Computed values

| compound | functional | magnetization M [Bohr magnetons per atom] |
|---|---|---|
| cubic Co3O4 | r2SCAN+U | 0.00 |